DFT results

Calculations on K3GdI6 (#5) with r2SCAN+rVV10 (remark: the magnetic order is undecided) yield a net magnetization of 0.70 Bohr magnetons per atom.

With r2SCAN, we obtain for HfGa4C4 (#164) a net magnetization of 0.00 Bohr magnetons per atom.

Calculations on LiSrSb2 (Pnma) with r2SCAN+rVV10 yield a net magnetization of 0.00 Bohr magnetons per atom.

Calculations on KPb4S5 (C2/m) with r2SCAN+rVV10 yield a net magnetization of 0.00 Bohr magnetons per atom.

With r2SCAN+rVV10, we obtain for ZnSnSbP (Cc) a net magnetization of 0.00 Bohr magnetons per atom.

With r2SCAN+U+rVV10, we obtain for Ni3(AsO4)2 (#64) (remark: the magnetic order is undecided) a net magnetization of 0.15 Bohr magnetons per atom.

With r2SCAN0, we obtain for LaYO2(O2) (#11) a net magnetization of 0.00 Bohr magnetons per atom.

Calculations on YU2Ni9 (#166) with r2SCAN yield a net magnetization of 0.00 Bohr magnetons per atom.

Calculations on Tb3CuGa3 (C2/m) with r2SCAN (remark: 4f moments left out) yield a net magnetization of 0.00 Bohr magnetons per atom.

Calculations on Gd4O4Se3 (#38) with r2SCAN+rVV10 yield a net magnetization of 0.00 Bohr magnetons per atom.

Calculations on Sc2Si (#62) with r2SCAN+rVV10 yield a net magnetization of 0.60 Bohr magnetons per atom.

With HSE06, we obtain for luzonite Ga0.75Al0.25As a net magnetization of 0.00 Bohr magnetons per atom.

Calculations on SbS2 (#12) with r2SCAN+rVV10 yield a net magnetization of 0.00 Bohr magnetons per atom.

Calculations on Ho6ZnS4 (#63) with r2SCAN+rVV10 (remark: 4f moments left out) yield a net magnetization of 0.00 Bohr magnetons per atom.

With r2SCAN, we obtain for Nb6Zn7 (#166) a net magnetization of 0.00 Bohr magnetons per atom.

Calculations on In2TiF6 (P-3m1) with r2SCAN yield a net magnetization of 0.00 Bohr magnetons per atom.

Calculations on Sc6CN2 (#12) with r2SCAN yield a net magnetization of 0.00 Bohr magnetons per atom.

With r2SCAN+U, we obtain for MnPd3O6 (Cmmm) a net magnetization of 0.00 Bohr magnetons per atom.

Calculations on α-CuGaO2 with r2SCANh yield a net magnetization of 0.00 Bohr magnetons per atom.

With r2SCAN, we obtain for Sc10As3Te3 (#189) a net magnetization of 0.00 Bohr magnetons per atom.

With r2SCAN, we obtain for Fe4Ni3 (#2) a net magnetization of 1.91 Bohr magnetons per atom.

With HSE06, we obtain for dolomite-type SrSn(BO3)2 (#148) a net magnetization of 0.00 Bohr magnetons per atom.

With r2SCAN+D4, we obtain for SiSe (#36) a net magnetization of 0.00 Bohr magnetons per atom.

Calculations on Pd3Zn4 (Immm) with r2SCAN yield a net magnetization of 0.00 Bohr magnetons per atom.